First-principles data

With PBEsol ΔSCF on r2SCAN geometries, we obtain for a defect pair of Ti at the Mo position and O at the S position in 2H-molybdenum disulphide (2H polytype, at the measured lattice, charge 0, atom: Mo with 1 O at 2.05 Å and 5 S at 2.39 to 2.41 Å, 2.0 Å from the defect) (remark: such values missed their lab check, which had only other elements) a core-level Mo 3d binding-energy shift (relative to the perfect crystal) of -0.04 eV.

Calculations on a Mo atom (bonded to 1 F at 2.19 Å and 5 S at 2.37 to 2.38 Å; bonded to the added F; 3.0 Å into the monolayer MoS2 from the other interface) at an S vacancy with added 2 F (charge +2; 1.2 Å into the monolayer MoS2 from the interface) in a stack of monolayer MoS2 capped with amorphous SiO2 with HSE06 ΔSCF on HSE06+D3(BJ) geometries (remark: atoms' shifts narrowly missed their lab check; one small model of the interface) yield a core-level Mo 3d binding-energy shift (relative to the same atom without the defect) of 1.21 eV.

With r2SCAN ΔSCF, we obtain for a defect pair of an interstitial H atom and Mo at the W position in 2H-tungsten disulfide (2H polytype, at the measured lattice, charge -1, atom: Mo with 6 S at 2.37 to 2.73 Å, part of the defect) (remark: such values missed their lab check, which had only other elements) a core-level Mo 3d binding-energy shift (relative to Mo on W's site at charge 0) of -1.22 eV, an initial-state part of the Mo 3d shift (relative to Mo on W's site at charge 0) of -1.09 eV and a final-state (screening) part of the Mo 3d shift (relative to Mo on W's site at charge 0) of -0.13 eV.

With r2SCAN ΔSCF, we obtain for a Mo atom (bonded to 1 C at 2.18 Å, 1 O at 2.47 Å and 6 Mo at 2.54 to 3.19 Å; bonded to the added C; in the electrode's outer plane) at interstitial C (in the electrode's outer plane) in a stack of Mo(110)/a-Al2O3/Mo(110) MIM structure with 6.2 added oxygen atoms per nm² (remark: atoms' shifts narrowly missed their lab check; one small model of the interface; the stack has a lower, rebuilt form; includes a wider rearrangement of the stack) a core-level Mo 3d binding-energy shift (relative to the same atom without the defect) of -0.09 eV.

With PBEsol ΔSCF on r2SCAN geometries, we obtain for a Mo atom (bonded to 1 O at 2.38 Å, 1 B at 2.44 Å and 9 Mo at 2.61 to 3.19 Å; bonded to the added B; in the electrode's outer plane) at interstitial B (1.7 Å into the amorphous SiO2 from the electrode's outer plane) in a stack of Mo(110)/a-SiO2/Mo(110) MIM structure with 1.8 added oxygen atoms per nm² (remark: atoms' shifts narrowly missed their lab check; one small model of the interface; the stack has a lower, rebuilt form; includes a wider rearrangement of the stack) a core-level Mo 3d binding-energy shift (relative to the same atom without the defect) of -0.28 eV, an initial-state part of the Mo 3d shift (relative to the same atom without the defect) of -0.25 eV and a final-state (screening) part of the Mo 3d shift (relative to the same atom without the defect) of -0.03 eV.